Calculated properties

NiPdGe (P4/nmm) by WC (remark: doubtful: it includes the strain energy of another functional's geometry) => E_form -0.5 eV per atom
MoO₃-II by rev-vdW-DF2 (remark: doubtful) => me* 0.99 m0
InAl2P2As (Imm2), (100) surface, 6.0 Å film by PBE0@PBE => conduction band minimum below the vacuum level 4.4 eV
AlInScN₃ (P3m1), neutral In_Al, supercell size: 24 atoms by LDA => mean outward NN displacement Δr around the defect 0.102 Å, maximum displacement of a host atom from its unrelaxed position 0.104 Å